Calculated properties

[r²SCAN+rVV10] ZnEt2 adsorbed on bare anatase TiO2(101), coverage 0.52 per nm², intact: surface deformation energy = 0.26 eV, ΔE_def of the adsorbate = 0.42 eV, interaction energy of the deformed adsorbate and surface = -1.70 eV, nonlocal dispersion contribution to the adsorption energy = -0.45 eV
[r²SCAN+rVV10] PhSH adsorbed on amorphous SiO2 with 4.1 OH per nm², coverage 0.69 per nm², intact (remark: one small patch, and a learned potential made the glass; the surface is metastable, as it has a lower form): surface deformation energy = 0.06 eV, ΔE_def of the adsorbate = 0.01 eV, interaction energy of the deformed adsorbate and surface = -1.01 eV, nonlocal dispersion contribution to the adsorption energy = -0.49 eV
[r²SCAN+rVV10] SiH2(NMe2)2 adsorbed on bare Mo(110), coverage 0.89 per nm², intact: surface deformation energy = 0.19 eV, ΔE_def of the adsorbate = 1.82 eV, interaction energy of the deformed adsorbate and surface = -5.52 eV, nonlocal dispersion contribution to the adsorption energy = -0.74 eV
[r²SCAN+rVV10] Ti(NMe2)4 adsorbed on amorphous Si3N4 with 4.3 NH2 and 4.3 NH per nm², coverage 0.86 per nm², intact (remark: partly dissociated, with a bond stretched by over 18%; one small patch, and a learned potential made the glass; the surface is metastable, as it has a lower form; a bond of the surface opens): surface deformation energy = 2.76 eV, ΔE_def of the adsorbate = 1.76 eV, interaction energy of the deformed adsorbate and surface = -5.77 eV, nonlocal dispersion contribution to the adsorption energy = -0.84 eV
[r²SCAN+rVV10] InMe3 adsorbed on Si0.5Ge0.5(100), with OH on each dimer's Si and H on its Ge, on alternate sides of the row, coverage 0.82 per nm², intact (remark: one random arrangement of the alloy; at best metastable, as a reacted form is lower in r2SCAN+rVV10): surface deformation energy = 0.09 eV, ΔE_def of the adsorbate = 0.06 eV, interaction energy of the deformed adsorbate and surface = -1.23 eV, nonlocal dispersion contribution to the adsorption energy = -0.33 eV
[r²SCAN+rVV10] HNMe2 adsorbed on TiN(111), with a full layer of O in the places of the next N, coverage 1.08 per nm², intact (remark: an idealized termination; a bond of the surface opens): surface deformation energy = 1.02 eV, ΔE_def of the adsorbate = 0.04 eV, interaction energy of the deformed adsorbate and surface = -2.14 eV, nonlocal dispersion contribution to the adsorption energy = -0.27 eV
[r²SCAN+rVV10] TaF5/Si(100) adsorption system, bare p(2×2) substrate with buckled dimers, coverage 0.85 per nm², intact (remark: partly dissociated, with a bond stretched by over 18%): surface deformation energy = 0.29 eV, ΔE_def of the adsorbate = 2.60 eV, interaction energy of the deformed adsorbate and surface = -4.69 eV, nonlocal dispersion contribution to the adsorption energy = -0.25 eV, ΔZPVE upon adsorption = 0.01 eV, maximum harmonic frequency of the adsorbate = 728 cm⁻¹
[r²SCAN+rVV10] B2H6 on amorphous HfO2 with 6.7 OH/nm², coverage 0.84 per nm², intact (remark: one small patch, and a learned potential made the glass): surface deformation energy = 0.01 eV, ΔE_def of the adsorbate = 0.01 eV, interaction energy of the deformed adsorbate and surface = -0.59 eV, nonlocal dispersion contribution to the adsorption energy = -0.30 eV
[r²SCAN+rVV10] Mo(NtBu)2(NMe2)2 adsorbed on Ru(0001), with a quarter layer of O in hcp hollows (2×2), coverage 0.57 per nm², intact: surface deformation energy = 1.12 eV, ΔE_def of the adsorbate = 3.76 eV, interaction energy of the deformed adsorbate and surface = -8.23 eV, nonlocal dispersion contribution to the adsorption energy = -1.80 eV
[r²SCAN+rVV10] NMe3 adsorbed on bare Ir(111), coverage 0.98 per nm², intact: surface deformation energy = 0.13 eV, ΔE_def of the adsorbate = 0.08 eV, interaction energy of the deformed adsorbate and surface = -1.84 eV, nonlocal dispersion contribution to the adsorption energy = -0.54 eV
[r²SCAN+rVV10] ZrCp(NMe2)3 adsorbed on bare Cu2O(111), coverage 0.81 per nm², intact (remark: partly dissociated, with a bond stretched by over 18%; distant slab atoms move, so it may depend on the cell's size; the surface is metastable, as it has a lower form): surface deformation energy = 1.08 eV, ΔE_def of the adsorbate = 2.41 eV, interaction energy of the deformed adsorbate and surface = -6.66 eV, nonlocal dispersion contribution to the adsorption energy = -1.11 eV
[r²SCAN+rVV10] In(acac)3 adsorbed on fluorinated bixbyite In2O3(111), with 10.1 F per nm², coverage 0.56 per nm², intact (remark: partly dissociated, with a bond stretched by over 18%; one of several forms of this termination): surface deformation energy = 1.32 eV, ΔE_def of the adsorbate = 2.89 eV, interaction energy of the deformed adsorbate and surface = -6.75 eV, nonlocal dispersion contribution to the adsorption energy = -1.19 eV
[r²SCAN+rVV10] CO2/NiAl(110), clean surface, coverage 1.08 per nm², intact (remark: at best metastable, as a reacted form is lower in r2SCAN+rVV10): surface deformation energy = 0.38 eV, ΔE_def of the adsorbate = 3.73 eV, interaction energy of the deformed adsorbate and surface = -4.93 eV, nonlocal dispersion contribution to the adsorption energy = -0.22 eV, ΔZPVE upon adsorption = -0.01 eV, maximum harmonic frequency of the adsorbate = 1330 cm⁻¹
[r²SCAN+rVV10] Si(OEt)4 adsorbed on hydroxylated wurtzite ZnO(10-10), with 3.0 terminal OH, 3.0 bridging OH and 3.0 H2O per nm², coverage 0.75 per nm², intact: surface deformation energy = 0.08 eV, ΔE_def of the adsorbate = 0.07 eV, interaction energy of the deformed adsorbate and surface = -1.14 eV, nonlocal dispersion contribution to the adsorption energy = -0.61 eV
[r²SCAN+rVV10] EtNH2 adsorbed on hydroxylated monoclinic ZrO2(-111), with 4.5 bridging OH per nm², coverage 0.75 per nm², intact: surface deformation energy = 0.18 eV, ΔE_def of the adsorbate = 0.02 eV, interaction energy of the deformed adsorbate and surface = -1.56 eV, nonlocal dispersion contribution to the adsorption energy = -0.30 eV
[r²SCAN+rVV10] SiHMe3 adsorbed on bare RuAl(110), coverage 1.00 per nm², intact (remark: at best metastable, as a reacted form is lower in r2SCAN+rVV10): surface deformation energy = 0.02 eV, ΔE_def of the adsorbate = 0.06 eV, interaction energy of the deformed adsorbate and surface = -0.75 eV, nonlocal dispersion contribution to the adsorption energy = -0.38 eV
[r²SCAN+rVV10] SF4 adsorbed on the clean Si-Co-Si-terminated CoSi2(111) surface, coverage 0.91 per nm², intact (remark: at best metastable, as a reacted form is lower in r2SCAN+rVV10): surface deformation energy = 0.00 eV, ΔE_def of the adsorbate = 0.00 eV, interaction energy of the deformed adsorbate and surface = -0.29 eV, nonlocal dispersion contribution to the adsorption energy = -0.19 eV, ΔZPVE upon adsorption = 0.00 eV, maximum harmonic frequency of the adsorbate = 837 cm⁻¹
[r²SCAN+rVV10] atomic Cl adsorbed on 4H-SiC(0001), with one H on each top Si atom, coverage 1.02 per nm² (remark: at best metastable, as a reacted form is lower in r2SCAN+rVV10; a bond of the surface opens): surface deformation energy = 3.59 eV, interaction energy of the deformed adsorbate and surface = -3.58 eV, nonlocal dispersion contribution to the adsorption energy = -0.15 eV, ΔZPVE upon adsorption = 0.04 eV, maximum harmonic frequency of the adsorbate = 551 cm⁻¹
[r²SCAN+rVV10] SF4 on unpassivated, bare Cu(111), coverage 1.14 per nm², intact: surface deformation energy = 0.02 eV, ΔE_def of the adsorbate = 0.04 eV, interaction energy of the deformed adsorbate and surface = -0.51 eV, nonlocal dispersion contribution to the adsorption energy = -0.32 eV, ΔZPVE upon adsorption = 0.00 eV, maximum harmonic frequency of the adsorbate = 769 cm⁻¹
[r²SCAN+rVV10] SiMe2(NMe2)2 adsorbed on bare Ni(111), coverage 1.20 per nm², intact: surface deformation energy = 0.34 eV, ΔE_def of the adsorbate = 0.64 eV, interaction energy of the deformed adsorbate and surface = -2.54 eV, nonlocal dispersion contribution to the adsorption energy = -0.93 eV
[r²SCAN+rVV10] BCl3 on hydroxylated β-Ga2O3(010) (5.8 terminal and 5.8 bridging OH per nm²), coverage 0.73 per nm², intact (remark: a bond of the surface opens): surface deformation energy = 1.92 eV, ΔE_def of the adsorbate = 2.26 eV, interaction energy of the deformed adsorbate and surface = -5.82 eV, nonlocal dispersion contribution to the adsorption energy = -0.36 eV, ΔZPVE upon adsorption = 0.03 eV, maximum harmonic frequency of the adsorbate = 1077 cm⁻¹
[r²SCAN+rVV10] SiHMe3 adsorbed on bare Ge(100), with buckled dimers (p(2×2)), coverage 0.78 per nm², intact: surface deformation energy = 0.05 eV, ΔE_def of the adsorbate = 0.12 eV, interaction energy of the deformed adsorbate and surface = -0.93 eV, nonlocal dispersion contribution to the adsorption energy = -0.31 eV
[r²SCAN+rVV10] hexafluorobutadiene adsorbed on hydroxylated bixbyite Y2O3(111), with 3.1 bridging OH per nm², coverage 0.52 per nm², intact (remark: at best metastable, as a reacted form is lower in r2SCAN+rVV10): surface deformation energy = 1.26 eV, ΔE_def of the adsorbate = 3.47 eV, interaction energy of the deformed adsorbate and surface = -6.93 eV, nonlocal dispersion contribution to the adsorption energy = -0.46 eV
[r²SCAN+rVV10] SiMe2(NMe2)2 adsorbed on bare RuO2(110), coverage 0.85 per nm², intact (remark: the slab's magnetism is unchecked; the slab's magnetism is probably much exaggerated; at best metastable, as a reacted form is lower in r2SCAN+rVV10): surface deformation energy = 0.53 eV, ΔE_def of the adsorbate = 1.06 eV, interaction energy of the deformed adsorbate and surface = -3.86 eV, nonlocal dispersion contribution to the adsorption energy = -0.96 eV